Simulation summary

| Compound | Symmetry | Method | Theoretical band gap [eV] |
|---|---|---|---|
| EuIK2O6 | #225 | r²SCAN | 0.2 |